DFT results

We ran DFT-r2SCAN on Fr3AlH6 (space group Fm-3m) and found that its energy offset between the first and second valence bands is 0.00 eV.
We ran r2SCAN+rVV10 on SnMgSrSe₄ (space group Fdd2, no. 43) and found that its energy offset between the first and second valence bands is 0.00 eV.
We ran r2SCAN+rVV10 on AuCaSrAs (space group F4̄3m, no. 216) and found that its energy offset between the first and second valence bands is 1.18 eV.
When CrMgO₄ (space group C2/m, no. 12) is calculated with DFT-r2SCAN, the energy offset between the first and second valence bands is 0.01 eV.
When BiCaRb (space group P4/nmm, no. 129) is calculated with r2SCAN+rVV10, the energy offset between the first and second valence bands is 0.05 eV.
We ran r2SCAN+rVV10 on K2PtS15 (space group Cc) and found that its energy offset between the first and second valence bands is 0.00 eV.
We ran r2SCAN+rVV10 on Sr(OH)Cl·2H₂O (space group P4/nmm, no. 129) and found that its energy offset between the first and second valence bands is 0.00 eV.
We ran r2SCAN+rVV10 on H3BO3 (space group P32) and found that its energy offset between the first and second valence bands is 0.00 eV.
We ran r2SCAN+rVV10 on TiLi₂Rb₂S₄ (space group P4₂/mcm, no. 132) and found that its energy offset between the first and second valence bands is 0.27 eV.
We ran DFT-r2SCAN on AgLaAsF (space group P4/nmm, no. 129) and found that its energy offset between the first and second valence bands is 0.00 eV.
We ran r2SCAN+rVV10 on Rb3CeSc3Se8 (space group R-3m) and found that its energy offset between the first and second valence bands is 0.00 eV.
When CoNaS₂ (space group P3̄m1, no. 164) is calculated with DFT-r2SCAN, the energy offset between the first and second valence bands is 0.01 eV.